Relaxed structures from a DFT study of the aqueous equilibrium [La(C3H3O4)(H2O)8]²⁺ ⇌ [La(C3H2O4)(H2O)8]⁺ + H⁺; ligand, in any protonation state: malonate

They can include metastable forms and fragments. Learned potentials proposed many of the starting structures.

A dissolved species (3 C, 19 H, 1 La and 12 O atoms, charge +2, singlet), relaxed in B3LYP-D4 in a continuum of water:
35
pbc="F F F"
La 1.071 -0.044 0.093
O -1.292 -1.027 0.197
C -2.172 -1.045 -0.712
O -1.917 -1.044 -1.948
C -3.628 -1.063 -0.264
C -4.056 0.205 0.433
O -5.357 0.201 0.714
O -3.335 1.147 0.72
H -3.778 -1.889 0.451
H -4.307 -1.235 -1.111
O 2.258 -2.327 0.715
O -0.084 1.091 -2.017
O -0.623 1.734 1.074
O 2.008 2.441 -0.346
O 0.74 -1.893 -1.821
O 3.131 0.521 1.708
O 0.492 -0.664 2.631
O 3.179 -0.09 -1.512
H -5.601 1.03 1.171
H 2.367 -2.904 -0.058
H 3.137 -2.272 1.122
H 0.492 1.136 -2.796
H -0.777 0.434 -2.244
H -1.558 1.481 0.907
H -0.524 2.622 0.698
H 1.371 3.023 -0.789
H 2.273 2.92 0.455
H -0.199 -1.707 -2.063
H 1.254 -1.719 -2.624
H 2.893 0.97 2.535
H 3.841 1.06 1.324
H 1.245 -0.77 3.234
H -0.064 0.02 3.039
H 3.66 -0.931 -1.561
H 3.859 0.584 -1.354

A dissolved species (3 C, 17 H, 1 La and 11 O atoms, charge +2, singlet), relaxed in B3LYP-D4 in a continuum of water:
32
pbc="F F F"
La 0.863 0.377 -0.299
O -0.308 -1.803 0.627
C -1.249 -1.774 -0.219
O -1.206 -1.025 -1.236
C -2.496 -2.598 0.049
C -3.424 -1.882 1.001
O -4.506 -2.599 1.285
O -3.234 -0.771 1.47
H -2.233 -3.568 0.497
H -3.051 -2.792 -0.881
O 1.502 0.059 2.24
O 2.123 1.391 -2.402
O -1.198 1.157 1.194
O 3.526 0.391 0.034
O -0.702 1.912 -1.813
O 1.452 2.845 0.453
O 1.952 -1.696 -1.509
H -5.085 -2.103 1.897
H 2.203 0.627 2.597
H 0.763 0.142 2.864
H 3.065 1.574 -2.257
H 1.76 2.197 -2.802
H -1.91 0.487 1.288
H -1.633 1.941 0.825
H 3.854 1.053 0.663
H 3.899 -0.451 0.339
H -1.645 1.715 -1.696
H -0.621 2.865 -1.646
H 2.28 3.213 0.106
H 1.483 3.005 1.409
H 2.453 -1.499 -2.317
H 1.324 -2.391 -1.762

A dissolved species (3 C, 15 H, 1 La and 10 O atoms, charge +2, singlet), relaxed in B3LYP-D4 in a continuum of water:
29
pbc="F F F"
La -0.566 -0.743 0.911
O -0.476 1.558 -0.083
C -0.582 1.966 -1.281
O -1.338 1.459 -2.145
C 0.298 3.14 -1.699
C 1.642 2.678 -2.205
O 2.274 3.618 -2.899
O 2.132 1.576 -2.006
H -0.187 3.739 -2.481
H 0.494 3.799 -0.837
O -1.033 0.569 3.12
O -2.216 -0.806 -1.076
O -2.332 -2.124 2.258
O 1.083 -2.08 2.46
O 1.731 -0.527 -0.247
O -0.378 -3.155 -0.113
H -2.153 -1.545 -1.7
H 2.001 -2.17 2.16
H -0.573 -3.256 -1.058
H -2.319 -3.092 2.192
H 2.159 -1.296 -0.653
H -0.773 1.504 3.136
H -2.472 -1.929 3.199
H -0.689 0.192 3.945
H 0.457 -3.627 0.03
H 1.826 0.214 -0.889
H -1.972 0.022 -1.586
H 0.812 -2.973 2.728
H 3.151 3.292 -3.18

A dissolved species (3 C, 19 H, 1 La and 12 O atoms, charge +2, singlet), relaxed in B3LYP-D4 in a continuum of water:
35
pbc="F F F"
La 0.153 1.128 -0.127
O -0.406 -1.308 -0.777
C 0.307 -2.34 -0.626
O 1.568 -2.34 -0.631
C -0.421 -3.66 -0.397
C -1.125 -3.72 0.938
O -1.39 -4.973 1.303
O -1.442 -2.763 1.625
H -1.205 -3.779 -1.165
H 0.262 -4.515 -0.481
O -1.711 0.796 -1.999
O 2.113 0.166 -1.662
O 0.471 2.906 -2.073
O -1.662 3.046 0.18
O 1.708 -0.394 1.414
O 2.39 2.52 0.318
O 0.235 2.13 2.359
O -1.698 0.031 1.408
H -1.873 -4.976 2.153
H -1.931 -0.15 -1.957
H -2.553 1.264 -1.886
H 1.924 0.196 -2.612
H 2.059 -0.791 -1.411
H -0.026 2.69 -2.878
H 1.383 3.055 -2.369
H -1.931 3.478 -0.646
H -2.491 2.751 0.591
H 1.937 -1.151 0.837
H 2.551 0.031 1.634
H 3.039 2.478 -0.402
H 2.264 3.466 0.489
H -0.36 2.891 2.455
H 1.107 2.458 2.63
H -1.584 -0.944 1.433
H -1.663 0.323 2.332

A dissolved species (3 C, 17 H, 1 La and 11 O atoms, charge +2, singlet), relaxed in B3LYP-D4 in a continuum of water:
32
pbc="F F F"
La -0.955 -0.17 0.491
O 0.61 -0.558 -1.429
C 0.981 0.253 -2.335
O 0.213 0.813 -3.147
C 2.482 0.564 -2.425
C 3.205 0.186 -1.162
O 3.022 0.743 -0.084
O 4.059 -0.816 -1.301
H 2.899 0.033 -3.292
H 2.606 1.645 -2.589
O -3.487 -0.867 0.677
O -2.203 1.901 1.546
O -0.885 -2.789 0.131
O 1.299 -0.665 1.768
O -2.077 0.837 -1.656
O 0.554 1.983 0.38
O -1.476 -1.021 2.952
H -2.066 2.755 1.106
H 2.057 -0.316 1.263
H -1.346 0.885 -2.327
H -3.982 -0.821 -0.157
H 1.487 1.714 0.226
H -0.82 -0.789 3.629
H -1.065 -3.34 0.91
H 0.567 2.557 1.16
H -3.676 -1.748 1.037
H -0.055 -3.133 -0.238
H -2.333 -0.768 3.329
H -2.453 1.729 -1.601
H 1.514 -1.591 1.959
H -3.166 1.808 1.624
H 4.489 -1.013 -0.445

A dissolved species (3 C, 19 H, 1 La and 12 O atoms, charge +2, singlet), relaxed in B3LYP-D4 in a continuum of water:
35
pbc="F F F"
La 0.895 0.471 0.43
O -1.057 0.133 -1.211
C -1.443 -0.944 -1.75
O -0.687 -1.917 -2.02
C -2.93 -1.072 -2.064
C -3.76 -1.328 -0.829
O -4.987 -1.745 -1.129
O -3.39 -1.173 0.324
H -3.299 -0.128 -2.5
H -3.12 -1.874 -2.789
O 1.619 -0.504 2.801
O 1.873 2.282 -1.261
O 1.933 2.346 2.014
O -1.334 0.052 1.759
O -0.552 2.709 0.434
O 3.529 0.011 0.466
O 0.512 -2.183 0.518
O 1.771 -0.642 -1.862
H -5.503 -1.878 -0.309
H 1.532 0.122 3.537
H 1.146 -1.302 3.085
H 2.402 3.001 -0.882
H 2.441 1.873 -1.933
H 2.901 2.368 2.077
H 1.672 3.251 1.781
H -2.022 -0.38 1.206
H -1.244 -0.506 2.546
H -0.384 3.233 -0.365
H -1.508 2.543 0.43
H 3.971 0.199 1.309
H 4.041 0.495 -0.202
H 1.339 -2.688 0.548
H 0.136 -2.358 -0.372
H 0.992 -1.214 -2.064
H 2.512 -1.251 -1.722

A dissolved species (3 C, 15 H, 1 La and 10 O atoms, charge +2, singlet), relaxed in B3LYP-D4 in a continuum of water:
29
pbc="F F F"
La -0.635 -0.825 0.864
O -0.573 1.466 -0.155
C -0.641 1.86 -1.362
O -1.327 1.308 -2.256
C 0.195 3.076 -1.742
C 1.616 2.701 -2.086
O 2.292 3.718 -2.611
O 2.123 1.604 -1.912
H -0.24 3.603 -2.603
H 0.244 3.787 -0.901
O -0.716 0.694 2.984
O -2.233 -0.937 -1.169
O -2.371 -2.164 2.282
O 1.12 -2.123 2.325
O 1.627 -0.627 -0.355
O -0.454 -3.253 -0.131
H -2.151 -1.692 -1.771
H 2 -1.723 2.413
H -0.505 -3.345 -1.096
H -2.517 -1.929 3.212
H 1.753 0.149 -0.947
H -0.292 0.385 3.801
H -2.328 -3.134 2.263
H -0.439 1.619 2.881
H 0.317 -3.777 0.138
H 2.031 -1.385 -0.802
H -1.971 -0.123 -1.691
H 0.864 -2.379 3.225
H 3.211 3.446 -2.8

A dissolved species (3 C, 19 H, 1 La and 12 O atoms, charge +2, singlet), relaxed in B3LYP-D4 in a continuum of water:
35
pbc="F F F"
La 0.513 -0.546 -0.857
O -1.579 0.524 0.232
C -2.15 0.327 1.348
O -2.335 -0.801 1.867
C -2.614 1.567 2.105
C -1.462 2.326 2.716
O -1.843 3.489 3.236
O -0.305 1.94 2.765
H -3.15 2.249 1.427
H -3.302 1.301 2.922
O -0.77 -2.439 0.466
O -0.479 -2.403 -2.477
O -0.848 0.641 -2.818
O 1.921 -0.576 -3.129
O 3.012 0.331 -0.549
O 1.14 -0.181 1.687
O 2.154 -2.575 -0.365
O 0.498 2.137 -0.54
H -0.744 -3.199 -1.989
H 0.594 0.531 2.09
H -1.334 1.434 -2.543
H 1.899 -3.439 -0.725
H 2.671 -1.19 -3.159
H -0.21 -2.951 1.069
H 3.122 0.641 0.365
H 1.137 2.472 0.108
H 1.407 -0.766 -3.93
H -1.401 -1.925 1.046
H 0.98 -0.966 2.232
H -0.36 2.125 -0.074
H -1.078 3.935 3.65
H 0.092 -2.718 -3.195
H -1.515 0.065 -3.224
H 3.071 -2.44 -0.649
H 3.268 1.081 -1.107

A dissolved species with 12 outer waters (3 C, 41 H, 1 La and 23 O atoms, charge +2, singlet), relaxed in B3LYP-D4 in a continuum of water:
68
pbc="F F F"
La 0.664 -0.294 0.098
O 0.064 -2.719 1.133
C -1.016 -2.832 0.482
O -1.274 -2.077 -0.495
C -2.056 -3.838 0.938
C -3.047 -3.195 1.879
O -3.948 -4.059 2.33
O -3.044 -2.019 2.206
H -1.587 -4.686 1.458
H -2.617 -4.232 0.077
O 1.4 -0.286 2.682
O 2.135 1.267 -1.506
O -1.519 0.246 1.552
O 3.097 -1.059 0.658
O -0.737 0.455 -2
O 0.763 2.269 0.965
O 1.511 -1.97 -1.765
H -4.573 -3.609 2.932
H 1.247 0.557 3.161
H 0.981 -0.997 3.22
H 2.826 1.763 -1.008
H 1.562 1.944 -1.933
H -2.012 -0.58 1.746
H -2.163 0.807 1.039
H 3.916 -0.706 0.224
H 3.144 -0.813 1.597
H -1.707 0.346 -1.877
H -0.559 1.367 -2.326
H 1.581 2.693 0.662
H 0.774 2.357 1.953
H 2.315 -1.612 -2.205
H 0.845 -2.026 -2.483
O -1.784 1.509 4.005
H -2.466 2.189 3.901
H -1.736 1.055 3.128
O 0.135 -2.452 3.834
H 0.728 -3.087 4.263
H 0.066 -2.752 2.897
O -3.254 -1.749 -3.98
H -3.537 -1.234 -4.751
H -2.269 -1.748 -4.018
O 0.193 2.94 -2.569
H 0.107 3.461 -3.38
H -0.329 3.403 -1.868
O 5.258 -0.036 -0.651
H 5.026 0.902 -0.485
H 4.878 -0.225 -1.537
O -1.215 3.626 -0.359
H -0.53 3.208 0.221
H -1.344 4.523 -0.016
O -3.244 1.775 0.148
H -2.61 2.461 -0.16
H -3.354 1.141 -0.59
O 4.126 2.492 -0.056
H 4.46 3.354 -0.349
H 3.973 2.589 0.898
O 0.776 2.225 3.663
H -0.17 2.105 3.941
H 1.182 2.857 4.274
O -3.296 -0.488 -1.51
H -2.75 -1.155 -1.038
H -3.422 -0.876 -2.408
O 3.627 -0.536 -2.862
H 3.758 -0.426 -3.816
H 3.073 0.228 -2.565
O -0.471 -1.605 -3.763
H -0.522 -0.764 -3.242
H -0.03 -1.369 -4.594

A dissolved species with 12 outer waters (3 C, 41 H, 1 La and 23 O atoms, charge +2, singlet), relaxed in B3LYP-D4 in a continuum of water:
68
pbc="F F F"
La 0.183 0.377 -0.282
O -1.336 -1.622 0.284
C -2.421 -2.068 -0.215
O -2.736 -1.983 -1.422
C -3.382 -2.762 0.744
C -4.074 -1.819 1.701
O -4.907 -2.438 2.512
O -3.907 -0.603 1.727
H -2.834 -3.503 1.348
H -4.161 -3.304 0.189
O 0.99 -0.058 2.173
O 1.079 1.169 -2.69
O -1.792 1.079 1.302
O 2.822 0.843 -0.207
O -1.837 1.252 -1.803
O 0.441 2.863 0.59
O 1.219 -1.741 -1.44
H -5.362 -1.792 3.146
H 1.954 -0.262 2.241
H 0.492 -0.827 2.554
H 1.91 0.678 -2.872
H 0.437 0.896 -3.389
H -2.548 0.454 1.375
H -2.18 1.959 1.187
H 2.989 1.812 -0.247
H 3.247 0.499 0.615
H -2.706 1.06 -1.416
H -1.717 2.242 -1.74
H 1.317 3.229 0.322
H 0.437 2.851 1.579
H 2.041 -1.485 -1.912
H 0.555 -1.978 -2.148
O -0.649 -2.085 2.86
H -0.963 -2.013 1.922
H -0.217 -2.95 2.917
O 1.625 -3.622 0.505
H 1.45 -2.986 -0.233
H 1.544 -4.502 0.107
O 0.468 2.404 3.283
H 1.25 2.729 3.754
H 0.685 1.474 3.028
O -1.014 0.386 -4.243
H -1.543 0.731 -3.484
H -1.364 0.807 -5.042
O 1.325 3.866 -2.768
H 1.277 2.879 -2.858
H 1.609 4.201 -3.632
O -1.183 3.839 -1.446
H -0.428 3.994 -2.054
H -0.731 3.622 -0.599
O 4.103 -3.012 1.436
H 4.737 -3.142 0.714
H 3.225 -3.288 1.065
O 3.677 -0.431 2.043
H 3.913 -1.378 1.843
H 4.282 -0.132 2.738
O 2.841 3.59 -0.516
H 2.441 3.845 -1.384
H 3.43 4.312 -0.254
O 3.362 -0.387 -2.533
H 3.44 0.07 -1.66
H 4.254 -0.46 -2.902
O -0.716 -2.208 -3.235
H -0.779 -1.378 -3.754
H -1.464 -2.129 -2.591
O -6.171 -0.876 4.201
H -6.202 0.047 3.899
H -5.728 -0.838 5.064

A dissolved species with 12 outer waters (3 C, 43 H, 1 La and 24 O atoms, charge +2, singlet), relaxed in B3LYP-D4 in a continuum of water:
71
pbc="F F F"
La 0.431 -0.067 -0.277
O 0.077 -2.531 -1.181
C 0.758 -3.551 -0.885
O 1.994 -3.533 -0.628
C 0.023 -4.883 -0.778
C -0.55 -5.078 0.604
O -0.886 -6.342 0.844
O -0.714 -4.193 1.429
H -0.826 -4.91 -1.481
H 0.686 -5.728 -1.01
O -1.562 -0.449 -1.973
O 2.654 -1.029 -1.518
O 0.749 1.353 -2.58
O -1.094 2.1 -0.178
O 1.811 -1.517 1.407
O 2.311 1.761 -0.134
O 0.285 1.03 2.195
O -1.405 -1.511 1.029
H -1.283 -6.417 1.734
H -1.588 -1.418 -2.017
H -2.448 -0.174 -1.635
H 2.486 -0.986 -2.491
H 2.558 -1.981 -1.26
H -0.073 1.862 -2.78
H 1.41 2.009 -2.303
H -1.366 2.38 -1.086
H -1.927 1.954 0.333
H 2.049 -2.317 0.897
H 2.675 -1.128 1.707
H 3.227 1.42 -0.227
H 2.358 2.494 0.522
H 0.003 1.946 2.039
H 1.137 1.128 2.69
H -1.052 -2.409 1.206
H -1.669 -1.131 1.898
O -2.032 0.04 3.179
H -2.162 -0.137 4.123
H -1.128 0.422 3.075
O 4.14 -0.374 2.204
H 3.735 0.417 2.626
H 4.47 -0.068 1.332
O -4.046 1.678 -3.279
H -4.077 1.088 -4.047
H -4.14 1.087 -2.495
O -4.066 0.199 -0.965
H -4.168 -0.739 -0.675
H -3.878 0.702 -0.14
O -0.193 4.406 1.06
H -0.822 4.56 1.781
H -0.531 3.607 0.587
O 2.345 3.801 1.72
H 2.923 4.561 1.56
H 1.415 4.109 1.549
O 1.849 -0.636 -4.106
H 2.489 -0.298 -4.75
H 1.407 0.162 -3.733
O 4.67 0.354 -0.429
H 4.073 -0.248 -0.943
H 5.435 0.543 -0.992
O -1.608 2.738 -2.78
H -1.623 3.673 -3.034
H -2.493 2.364 -3.04
O 2.668 1.667 3.358
H 2.727 1.869 4.304
H 2.65 2.537 2.889
O -3.323 1.577 1.318
H -2.989 1.057 2.088
H -3.84 2.309 1.686
O -3.803 -2.382 -0.098
H -4.361 -2.693 0.63
H -2.955 -2.109 0.327

A dissolved species with 12 outer waters (3 C, 43 H, 1 La and 24 O atoms, charge +2, singlet), relaxed in B3LYP-D4 in a continuum of water:
71
pbc="F F F"
La 0.103 0.464 -0.205
O -0.507 -2.035 -0.757
C 0.15 -3.097 -0.564
O 1.41 -3.145 -0.508
C -0.646 -4.375 -0.349
C -1.314 -4.41 1.01
O -1.68 -5.626 1.364
O -1.514 -3.426 1.714
H -1.455 -4.433 -1.096
H -0.016 -5.266 -0.461
O -2.09 -0.182 -1.793
O 1.933 -0.691 -1.795
O 0.153 1.938 -2.439
O -1.82 2.28 0.297
O 1.735 -1.047 1.278
O 2.175 2.145 -0.247
O 0.642 1.589 2.136
O -1.688 -0.632 1.439
H -2.152 -5.628 2.26
H -1.908 -1.13 -1.643
H -2.896 0.015 -1.264
H 1.57 -0.783 -2.715
H 1.912 -1.601 -1.419
H -0.346 1.559 -3.199
H 1.07 2.104 -2.757
H -1.708 3.051 -0.307
H -2.7 1.885 0.128
H 1.818 -1.875 0.757
H 2.616 -0.591 1.229
H 2.477 2.359 -1.159
H 1.844 3 0.129
H -0.09 2.129 2.507
H 0.828 0.92 2.825
H -1.592 -1.609 1.446
H -1.719 -0.354 2.391
O 3.919 0.541 1.115
H 4.619 0.261 0.506
H 3.389 1.207 0.612
O -2.95 -5.731 3.662
H -2.488 -5.26 4.375
H -3.029 -6.645 3.98
O -0.875 4.2 -1.359
H -0.505 3.468 -1.915
H -1.281 4.838 -1.964
O 2.811 2.451 -2.915
H 3.227 3.238 -3.295
H 3.492 1.731 -2.919
O 1.061 4.498 0.598
H 0.612 4.341 1.443
H 0.339 4.513 -0.072
O -1.686 2.814 2.959
H -1.791 3.741 3.218
H -1.879 2.765 1.991
O 0.976 -0.641 3.859
H 1.293 -0.998 2.994
H 1.738 -0.671 4.457
O -3.862 0.428 0.176
H -4.766 0.203 0.438
H -3.25 -0.075 0.767
O -1.33 0.539 -4.256
H -1.976 0.827 -4.918
H -1.835 0.238 -3.461
O -1.706 0.194 4.033
H -1.712 1.153 3.837
H -0.762 -0.04 4.154
O 0.965 -0.991 -4.311
H 0.144 -0.456 -4.414
H 1.583 -0.638 -4.969
O 4.369 0.255 -2.592
H 4.98 0.376 -1.849
H 3.567 -0.173 -2.201
